{"formula": "gaseous CH2=CMeCOOMe", "case": "name: methyl methacrylate", "xc": "G0W0@ωB97X-D3(BJ)//ωB97X-D3(BJ)", "EB of occupied level 7 (numbered from the HOMO, degenerate levels grouped) [eV]": 13.9, "EB of occupied level 8 (numbered from the HOMO, degenerate levels grouped) [eV]": 14.9, "EB of occupied level 9 (numbered from the HOMO, degenerate levels grouped) [eV]": 15.0, "EB of occupied level 10 (numbered from the HOMO, degenerate levels grouped) [eV]": 15.4, "EB of occupied level 11 (numbered from the HOMO, degenerate levels grouped) [eV]": 16.4, "EB of occupied level 12 (numbered from the HOMO, degenerate levels grouped) [eV]": 16.6}
{"formula": "gaseous GeH2I", "case": "name: iodogermyl radical", "xc": "G0W0@ωB97X-D3(BJ)//ωB97X-D3(BJ)", "remark": "not checked against measurements", "EB of occupied level 7 (numbered from the HOMO, degenerate levels grouped) [eV]": 13.2, "EB of occupied level 8 (numbered from the HOMO, degenerate levels grouped) [eV]": 17.4, "EB of occupied level 9 (numbered from the HOMO, degenerate levels grouped) [eV]": 18.1, "EB of occupied level 10 (numbered from the HOMO, degenerate levels grouped) [eV]": 21.5}
{"formula": "gaseous BEt2", "case": "name: diethylboron", "xc": "G0W0@ωB97X-D3(BJ)//ωB97X-D3(BJ)", "remark": "not checked against measurements", "EB of occupied level 7 (numbered from the HOMO, degenerate levels grouped) [eV]": 14.9, "EB of occupied level 8 (numbered from the HOMO, degenerate levels grouped) [eV]": 15.2, "EB of occupied level 9 (numbered from the HOMO, degenerate levels grouped) [eV]": 15.4, "EB of occupied level 10 (numbered from the HOMO, degenerate levels grouped) [eV]": 15.5, "EB of occupied level 11 (numbered from the HOMO, degenerate levels grouped) [eV]": 15.8, "EB of occupied level 12 (numbered from the HOMO, degenerate levels grouped) [eV]": 20.2}
{"formula": "gaseous CH2FCHF", "case": "name: 1,2-difluoroethyl radical", "xc": "G0W0@ωB97X-D3(BJ)//ωB97X-D3(BJ)", "remark": "not checked against measurements", "EB of occupied level 7 (numbered from the HOMO, degenerate levels grouped) [eV]": 16.9, "EB of occupied level 8 (numbered from the HOMO, degenerate levels grouped) [eV]": 17.3, "EB of occupied level 9 (numbered from the HOMO, degenerate levels grouped) [eV]": 17.9, "EB of occupied level 10 (numbered from the HOMO, degenerate levels grouped) [eV]": 18.0, "EB of occupied level 11 (numbered from the HOMO, degenerate levels grouped) [eV]": 18.7, "EB of occupied level 12 (numbered from the HOMO, degenerate levels grouped) [eV]": 19.0}
{"formula": "gaseous V(SiMe3)Cl3", "case": "name: trichloro(trimethylsilyl)vanadium", "xc": "G0W0@ωB97X-D3(BJ)//ωB97X-D3(BJ)", "remark": "not checked against measurements", "EB of occupied level 7 (numbered from the HOMO, degenerate levels grouped) [eV]": 12.2, "EB of occupied level 8 (numbered from the HOMO, degenerate levels grouped) [eV]": 12.3, "EB of occupied level 9 (numbered from the HOMO, degenerate levels grouped) [eV]": 12.9, "EB of occupied level 10 (numbered from the HOMO, degenerate levels grouped) [eV]": 13.6, "EB of occupied level 11 (numbered from the HOMO, degenerate levels grouped) [eV]": 13.7, "EB of occupied level 12 (numbered from the HOMO, degenerate levels grouped) [eV]": 14.0}
{"formula": "gaseous Mg(iPr-amd)", "case": "name: (N,N'-diisopropylacetamidinato)magnesium", "xc": "G0W0@ωB97X-D3(BJ)//ωB97X-D3(BJ)", "remark": "not checked against measurements", "EB of occupied level 7 (numbered from the HOMO, degenerate levels grouped) [eV]": 12.1, "EB of occupied level 8 (numbered from the HOMO, degenerate levels grouped) [eV]": 12.5, "EB of occupied level 9 (numbered from the HOMO, degenerate levels grouped) [eV]": 12.8, "EB of occupied level 10 (numbered from the HOMO, degenerate levels grouped) [eV]": 13.5, "EB of occupied level 11 (numbered from the HOMO, degenerate levels grouped) [eV]": 13.7, "EB of occupied level 12 (numbered from the HOMO, degenerate levels grouped) [eV]": 14.0}
{"formula": "gaseous Ru(dmae)2", "case": "name: bis(2-dimethylaminoethoxo)ruthenium", "xc": "G0W0@ωB97X-D3(BJ)//ωB97X-D3(BJ)", "remark": "not checked against measurements; a ground state's spin is unsure", "EB of occupied level 7 (numbered from the HOMO, degenerate levels grouped) [eV]": 8.4, "EB of occupied level 8 (numbered from the HOMO, degenerate levels grouped) [eV]": 8.7, "EB of occupied level 9 (numbered from the HOMO, degenerate levels grouped) [eV]": 8.9, "EB of occupied level 10 (numbered from the HOMO, degenerate levels grouped) [eV]": 9.0, "EB of occupied level 11 (numbered from the HOMO, degenerate levels grouped) [eV]": 9.7, "EB of occupied level 12 (numbered from the HOMO, degenerate levels grouped) [eV]": 9.8}
{"formula": "gaseous TaOF3", "case": "name: trifluorooxotantalum", "xc": "G0W0@ωB97X-D3(BJ)//ωB97X-D3(BJ)", "remark": "not checked against measurements", "EB of occupied level 7 (numbered from the HOMO, degenerate levels grouped) [eV]": 27.8, "EB of occupied level 8 (numbered from the HOMO, degenerate levels grouped) [eV]": 37.3}
{"formula": "gaseous WO2H", "case": "name: hydridodioxotungsten", "xc": "G0W0@ωB97X-D3(BJ)//ωB97X-D3(BJ)", "remark": "not checked against measurements", "EB of occupied level 7 (numbered from the HOMO, degenerate levels grouped) [eV]": 13.7, "EB of occupied level 8 (numbered from the HOMO, degenerate levels grouped) [eV]": 14.2, "EB of occupied level 9 (numbered from the HOMO, degenerate levels grouped) [eV]": 14.7, "EB of occupied level 10 (numbered from the HOMO, degenerate levels grouped) [eV]": 28.6}
{"formula": "gaseous HfH(NMe2)", "case": "name: (dimethylamido)hydridohafnium", "xc": "G0W0@ωB97X-D3(BJ)//ωB97X-D3(BJ)", "remark": "not checked against measurements; the spin-orbit correction may lower a closed shell slightly too much", "EB of occupied level 7 (numbered from the HOMO, degenerate levels grouped) [eV]": 15.5, "EB of occupied level 8 (numbered from the HOMO, degenerate levels grouped) [eV]": 16.0, "EB of occupied level 9 (numbered from the HOMO, degenerate levels grouped) [eV]": 20.3, "EB of occupied level 10 (numbered from the HOMO, degenerate levels grouped) [eV]": 23.3, "EB of occupied level 11 (numbered from the HOMO, degenerate levels grouped) [eV]": 27.6}
{"formula": "gaseous Ir(Me-amd)(CO)2", "case": "name: dicarbonyl(N,N'-dimethylacetamidinato)iridium", "xc": "G0W0@ωB97X-D3(BJ)//ωB97X-D3(BJ)", "remark": "not checked against measurements", "EB of occupied level 7 (numbered from the HOMO, degenerate levels grouped) [eV]": 11.5, "EB of occupied level 8 (numbered from the HOMO, degenerate levels grouped) [eV]": 12.3, "EB of occupied level 9 (numbered from the HOMO, degenerate levels grouped) [eV]": 13.9, "EB of occupied level 10 (numbered from the HOMO, degenerate levels grouped) [eV]": 14.4, "EB of occupied level 11 (numbered from the HOMO, degenerate levels grouped) [eV]": 14.7, "EB of occupied level 12 (numbered from the HOMO, degenerate levels grouped) [eV]": 15.0}
{"formula": "gaseous nPrSH", "case": "name: 1-propanethiol", "xc": "G0W0@ωB97X-D3(BJ)//ωB97X-D3(BJ)", "EB of occupied level 7 (numbered from the HOMO, degenerate levels grouped) [eV]": 15.0, "EB of occupied level 8 (numbered from the HOMO, degenerate levels grouped) [eV]": 15.9, "EB of occupied level 9 (numbered from the HOMO, degenerate levels grouped) [eV]": 19.6}
{"formula": "gaseous HfF(NH3)", "case": "name: amminefluorohafnium", "xc": "G0W0@ωB97X-D3(BJ)//ωB97X-D3(BJ)", "remark": "not checked against measurements", "EB of occupied level 7 (numbered from the HOMO, degenerate levels grouped) [eV]": 29.9, "EB of occupied level 8 (numbered from the HOMO, degenerate levels grouped) [eV]": 33.8, "EB of occupied level 9 (numbered from the HOMO, degenerate levels grouped) [eV]": 39.4}
{"formula": "gaseous Ge(OMe)2", "case": "name: dimethoxogermanium", "xc": "G0W0@ωB97X-D3(BJ)//ωB97X-D3(BJ)", "EB of occupied level 7 (numbered from the HOMO, degenerate levels grouped) [eV]": 15.3, "EB of occupied level 8 (numbered from the HOMO, degenerate levels grouped) [eV]": 15.3, "EB of occupied level 9 (numbered from the HOMO, degenerate levels grouped) [eV]": 15.6, "EB of occupied level 10 (numbered from the HOMO, degenerate levels grouped) [eV]": 16.0, "EB of occupied level 11 (numbered from the HOMO, degenerate levels grouped) [eV]": 17.6}
{"formula": "gaseous CoCl(OH)", "case": "name: chloro(hydroxo)cobalt", "xc": "G0W0@ωB97X-D3(BJ)//ωB97X-D3(BJ)", "remark": "not checked against measurements", "EB of occupied level 7 (numbered from the HOMO, degenerate levels grouped) [eV]": 12.2, "EB of occupied level 8 (numbered from the HOMO, degenerate levels grouped) [eV]": 12.2, "EB of occupied level 9 (numbered from the HOMO, degenerate levels grouped) [eV]": 12.3, "EB of occupied level 10 (numbered from the HOMO, degenerate levels grouped) [eV]": 12.3, "EB of occupied level 11 (numbered from the HOMO, degenerate levels grouped) [eV]": 13.3, "EB of occupied level 12 (numbered from the HOMO, degenerate levels grouped) [eV]": 13.8}
{"formula": "gaseous BMe2(CH2Ph)", "case": "name: (benzyl)dimethylborane", "xc": "G0W0@ωB97X-D3(BJ)//ωB97X-D3(BJ)", "EB of occupied level 7 (numbered from the HOMO, degenerate levels grouped) [eV]": 13.4, "EB of occupied level 8 (numbered from the HOMO, degenerate levels grouped) [eV]": 13.5, "EB of occupied level 9 (numbered from the HOMO, degenerate levels grouped) [eV]": 14.2, "EB of occupied level 10 (numbered from the HOMO, degenerate levels grouped) [eV]": 14.3, "EB of occupied level 11 (numbered from the HOMO, degenerate levels grouped) [eV]": 14.6, "EB of occupied level 12 (numbered from the HOMO, degenerate levels grouped) [eV]": 15.2}
{"formula": "gaseous AlH(NHtBu)", "case": "name: (tert-butylamido)hydridoaluminium", "xc": "G0W0@ωB97X-D3(BJ)//ωB97X-D3(BJ)", "remark": "not checked against measurements", "EB of occupied level 7 (numbered from the HOMO, degenerate levels grouped) [eV]": 13.2, "EB of occupied level 8 (numbered from the HOMO, degenerate levels grouped) [eV]": 13.4, "EB of occupied level 9 (numbered from the HOMO, degenerate levels grouped) [eV]": 13.5, "EB of occupied level 10 (numbered from the HOMO, degenerate levels grouped) [eV]": 14.0, "EB of occupied level 11 (numbered from the HOMO, degenerate levels grouped) [eV]": 14.5, "EB of occupied level 12 (numbered from the HOMO, degenerate levels grouped) [eV]": 15.4}
{"formula": "gaseous Ti(NH2)2(NMe2)2", "case": "name: diamidobis(dimethylamido)titanium", "xc": "G0W0@ωB97X-D3(BJ)//ωB97X-D3(BJ)", "remark": "not checked against measurements", "EB of occupied level 7 (numbered from the HOMO, degenerate levels grouped) [eV]": 12.4, "EB of occupied level 8 (numbered from the HOMO, degenerate levels grouped) [eV]": 12.9, "EB of occupied level 9 (numbered from the HOMO, degenerate levels grouped) [eV]": 13.7, "EB of occupied level 10 (numbered from the HOMO, degenerate levels grouped) [eV]": 14.9, "EB of occupied level 11 (numbered from the HOMO, degenerate levels grouped) [eV]": 15.2, "EB of occupied level 12 (numbered from the HOMO, degenerate levels grouped) [eV]": 15.5}
{"formula": "gaseous RuCp(allyl)(CO)", "case": "name: (allyl)(carbonyl)(cyclopentadienyl)ruthenium", "xc": "G0W0@ωB97X-D3(BJ)//ωB97X-D3(BJ)", "remark": "not checked against measurements", "EB of occupied level 7 (numbered from the HOMO, degenerate levels grouped) [eV]": 10.8, "EB of occupied level 8 (numbered from the HOMO, degenerate levels grouped) [eV]": 12.9, "EB of occupied level 9 (numbered from the HOMO, degenerate levels grouped) [eV]": 13.5, "EB of occupied level 10 (numbered from the HOMO, degenerate levels grouped) [eV]": 13.9, "EB of occupied level 11 (numbered from the HOMO, degenerate levels grouped) [eV]": 14.3, "EB of occupied level 12 (numbered from the HOMO, degenerate levels grouped) [eV]": 14.9}
{"formula": "gaseous AsI2", "case": "name: arsenic diiodide", "xc": "G0W0@ωB97X-D3(BJ)//ωB97X-D3(BJ)", "remark": "not checked against measurements", "EB of occupied level 7 (numbered from the HOMO, degenerate levels grouped) [eV]": 12.3, "EB of occupied level 8 (numbered from the HOMO, degenerate levels grouped) [eV]": 17.6, "EB of occupied level 9 (numbered from the HOMO, degenerate levels grouped) [eV]": 18.4, "EB of occupied level 10 (numbered from the HOMO, degenerate levels grouped) [eV]": 21.3, "EB of occupied level 11 (numbered from the HOMO, degenerate levels grouped) [eV]": 22.6}
{"formula": "gaseous Ru(CO)4(PF3)", "case": "name: tetracarbonyl(trifluorophosphine)ruthenium", "xc": "G0W0@ωB97X-D3(BJ)//ωB97X-D3(BJ)", "remark": "not checked against measurements", "EB of occupied level 7 (numbered from the HOMO, degenerate levels grouped) [eV]": 15.8, "EB of occupied level 8 (numbered from the HOMO, degenerate levels grouped) [eV]": 16.0, "EB of occupied level 9 (numbered from the HOMO, degenerate levels grouped) [eV]": 16.2, "EB of occupied level 10 (numbered from the HOMO, degenerate levels grouped) [eV]": 16.4, "EB of occupied level 11 (numbered from the HOMO, degenerate levels grouped) [eV]": 16.6, "EB of occupied level 12 (numbered from the HOMO, degenerate levels grouped) [eV]": 17.0}
{"formula": "gaseous SiMe3(NMe2)", "case": "name: (dimethylamino)trimethylsilane (DMATMS)", "xc": "G0W0@ωB97X-D3(BJ)//ωB97X-D3(BJ)", "EB of occupied level 7 (numbered from the HOMO, degenerate levels grouped) [eV]": 14.3, "EB of occupied level 8 (numbered from the HOMO, degenerate levels grouped) [eV]": 15.0, "EB of occupied level 9 (numbered from the HOMO, degenerate levels grouped) [eV]": 15.2, "EB of occupied level 10 (numbered from the HOMO, degenerate levels grouped) [eV]": 15.5, "EB of occupied level 11 (numbered from the HOMO, degenerate levels grouped) [eV]": 16.7}
{"formula": "gaseous ZrOF2", "case": "name: difluorooxozirconium", "xc": "G0W0@ωB97X-D3(BJ)//ωB97X-D3(BJ)", "remark": "not checked against measurements", "EB of occupied level 7 (numbered from the HOMO, degenerate levels grouped) [eV]": 26.3, "EB of occupied level 8 (numbered from the HOMO, degenerate levels grouped) [eV]": 34.3, "EB of occupied level 9 (numbered from the HOMO, degenerate levels grouped) [eV]": 35.5, "EB of occupied level 10 (numbered from the HOMO, degenerate levels grouped) [eV]": 39.1, "EB of occupied level 11 (numbered from the HOMO, degenerate levels grouped) [eV]": 39.8}
{"formula": "gaseous Mo(MeCp)", "case": "name: (methylcyclopentadienyl)molybdenum", "xc": "G0W0@ωB97X-D3(BJ)//ωB97X-D3(BJ)", "remark": "not checked against measurements", "EB of occupied level 7 (numbered from the HOMO, degenerate levels grouped) [eV]": 9.2, "EB of occupied level 8 (numbered from the HOMO, degenerate levels grouped) [eV]": 9.6, "EB of occupied level 9 (numbered from the HOMO, degenerate levels grouped) [eV]": 12.3, "EB of occupied level 10 (numbered from the HOMO, degenerate levels grouped) [eV]": 12.6, "EB of occupied level 11 (numbered from the HOMO, degenerate levels grouped) [eV]": 12.7, "EB of occupied level 12 (numbered from the HOMO, degenerate levels grouped) [eV]": 13.2}
{"formula": "gaseous Ru(PF3)5", "case": "name: pentakis(trifluorophosphine)ruthenium", "xc": "G0W0@ωB97X-D3(BJ)//ωB97X-D3(BJ)", "remark": "not checked against measurements", "EB of occupied level 7 (numbered from the HOMO, degenerate levels grouped) [eV]": 15.9, "EB of occupied level 8 (numbered from the HOMO, degenerate levels grouped) [eV]": 16.4, "EB of occupied level 9 (numbered from the HOMO, degenerate levels grouped) [eV]": 16.9, "EB of occupied level 10 (numbered from the HOMO, degenerate levels grouped) [eV]": 17.5, "EB of occupied level 11 (numbered from the HOMO, degenerate levels grouped) [eV]": 18.1, "EB of occupied level 12 (numbered from the HOMO, degenerate levels grouped) [eV]": 18.7}
{"formula": "gaseous IrH2F2", "case": "name: difluorodihydridoiridium", "xc": "G0W0@ωB97X-D3(BJ)//ωB97X-D3(BJ)", "remark": "not checked against measurements", "EB of occupied level 7 (numbered from the HOMO, degenerate levels grouped) [eV]": 14.4, "EB of occupied level 8 (numbered from the HOMO, degenerate levels grouped) [eV]": 14.5, "EB of occupied level 9 (numbered from the HOMO, degenerate levels grouped) [eV]": 14.6, "EB of occupied level 10 (numbered from the HOMO, degenerate levels grouped) [eV]": 14.9, "EB of occupied level 11 (numbered from the HOMO, degenerate levels grouped) [eV]": 15.2, "EB of occupied level 12 (numbered from the HOMO, degenerate levels grouped) [eV]": 15.4}
{"formula": "gaseous Y(iPr-fmd)", "case": "name: (N,N'-diisopropylformamidinato)yttrium", "xc": "G0W0@ωB97X-D3(BJ)//ωB97X-D3(BJ)", "remark": "not checked against measurements", "EB of occupied level 7 (numbered from the HOMO, degenerate levels grouped) [eV]": 12.6, "EB of occupied level 8 (numbered from the HOMO, degenerate levels grouped) [eV]": 13.1, "EB of occupied level 9 (numbered from the HOMO, degenerate levels grouped) [eV]": 13.5, "EB of occupied level 10 (numbered from the HOMO, degenerate levels grouped) [eV]": 13.8, "EB of occupied level 11 (numbered from the HOMO, degenerate levels grouped) [eV]": 13.9, "EB of occupied level 12 (numbered from the HOMO, degenerate levels grouped) [eV]": 14.6}
{"formula": "gaseous B(SiMe3)Cl2", "case": "name: dichloro(trimethylsilyl)borane", "xc": "G0W0@ωB97X-D3(BJ)//ωB97X-D3(BJ)", "EB of occupied level 7 (numbered from the HOMO, degenerate levels grouped) [eV]": 14.0, "EB of occupied level 8 (numbered from the HOMO, degenerate levels grouped) [eV]": 14.5, "EB of occupied level 9 (numbered from the HOMO, degenerate levels grouped) [eV]": 14.7, "EB of occupied level 10 (numbered from the HOMO, degenerate levels grouped) [eV]": 14.8, "EB of occupied level 11 (numbered from the HOMO, degenerate levels grouped) [eV]": 15.8, "EB of occupied level 12 (numbered from the HOMO, degenerate levels grouped) [eV]": 17.4}
{"formula": "gaseous SiF4(NHMe2)", "case": "name: (dimethylamine)tetrafluorosilicon", "xc": "G0W0@ωB97X-D3(BJ)//ωB97X-D3(BJ)", "EB of occupied level 7 (numbered from the HOMO, degenerate levels grouped) [eV]": 15.9, "EB of occupied level 8 (numbered from the HOMO, degenerate levels grouped) [eV]": 16.1, "EB of occupied level 9 (numbered from the HOMO, degenerate levels grouped) [eV]": 16.4, "EB of occupied level 10 (numbered from the HOMO, degenerate levels grouped) [eV]": 16.9, "EB of occupied level 11 (numbered from the HOMO, degenerate levels grouped) [eV]": 17.7, "EB of occupied level 12 (numbered from the HOMO, degenerate levels grouped) [eV]": 18.0}
{"formula": "gaseous Si(NEt2)(OMe)2", "case": "name: (diethylamido)dimethoxosilicon", "xc": "G0W0@ωB97X-D3(BJ)//ωB97X-D3(BJ)", "remark": "not checked against measurements", "EB of occupied level 7 (numbered from the HOMO, degenerate levels grouped) [eV]": 11.8, "EB of occupied level 8 (numbered from the HOMO, degenerate levels grouped) [eV]": 11.9, "EB of occupied level 9 (numbered from the HOMO, degenerate levels grouped) [eV]": 12.3, "EB of occupied level 10 (numbered from the HOMO, degenerate levels grouped) [eV]": 12.4, "EB of occupied level 11 (numbered from the HOMO, degenerate levels grouped) [eV]": 12.5, "EB of occupied level 12 (numbered from the HOMO, degenerate levels grouped) [eV]": 13.1}
{"formula": "gaseous MoMeF2", "case": "name: difluoro(methyl)molybdenum", "xc": "G0W0@ωB97X-D3(BJ)//ωB97X-D3(BJ)", "remark": "not checked against measurements", "EB of occupied level 7 (numbered from the HOMO, degenerate levels grouped) [eV]": 14.4, "EB of occupied level 8 (numbered from the HOMO, degenerate levels grouped) [eV]": 14.5, "EB of occupied level 9 (numbered from the HOMO, degenerate levels grouped) [eV]": 14.6, "EB of occupied level 10 (numbered from the HOMO, degenerate levels grouped) [eV]": 14.7, "EB of occupied level 11 (numbered from the HOMO, degenerate levels grouped) [eV]": 14.8, "EB of occupied level 12 (numbered from the HOMO, degenerate levels grouped) [eV]": 15.0}
{"formula": "gaseous Mo(CO)4(PH3)", "case": "name: tetracarbonyl(phosphine)molybdenum", "xc": "G0W0@ωB97X-D3(BJ)//ωB97X-D3(BJ)", "remark": "not checked against measurements", "EB of occupied level 7 (numbered from the HOMO, degenerate levels grouped) [eV]": 14.5, "EB of occupied level 8 (numbered from the HOMO, degenerate levels grouped) [eV]": 14.6, "EB of occupied level 9 (numbered from the HOMO, degenerate levels grouped) [eV]": 14.6, "EB of occupied level 10 (numbered from the HOMO, degenerate levels grouped) [eV]": 15.1, "EB of occupied level 11 (numbered from the HOMO, degenerate levels grouped) [eV]": 15.6, "EB of occupied level 12 (numbered from the HOMO, degenerate levels grouped) [eV]": 17.8}